Computed values

Crystal; Case; Functional; Remark; Electron barrier shift ΔΦe at the upper interface (nonstoichiometric minus stoichiometric) [eV]
metal-ferroelectric-metal stack of (111)-oriented Pca2_1 Hf₀.₅Zr₀.₅O₂ and Pt(111) electrodes at zero bias; 6 cation planes thick, ordered alloy, fcc Pt strained to fit the film, abrupt single-domain model, polarization counted from cubic fluorite, with 1/2 O removed and 1/2 N added for each outermost cation at its top interface, polarized toward the top interface; RPBE on r²SCAN+rVV10 geometries; "not checked against measurements; an electrode reconstructed; an electrode reconstructed in the reference capacitor"; -0.19
polar Pca2_1 Hf₀.₅Zr₀.₅O₂(001) slab between the Ti faces of two TiN(111) electrodes shorted together; 8 cation planes thick, ordered alloy, rock-salt TiN strained to fit the film, abrupt single-domain model, polarization counted from cubic fluorite, with Zr in place of all the outermost cations at its top interface, polarized away from the top interface; r²SCAN+rVV10; "not checked against measurements; the film became distorted at an interface; the reference film became distorted at an interface"; 0.05
hexagonal wurtzite Al₀.₆₇Sc₀.₃₃N(0001) slab between the Ti-terminated (111) surfaces of two TiN electrodes shorted together; 8 cation planes thick, ordered alloy with zigzag chains of the rarer cation, rock-salt TiN strained to fit the film, single domain, with 1/3 F added for each outermost cation at its top interface, polarized toward the top interface; TASK on r²SCAN+rVV10 geometries; "not checked against measurements; the electrode is strained by up to 5.6%"; -0.51